First-principles data

[SevenNet-l3i5 (machine-learned potential)] omega-phase Ti: elastic Debye temperature θD = 257.0 K; vs experiment: Ti (α, A3, P63/mmc): Debye temperature 415 K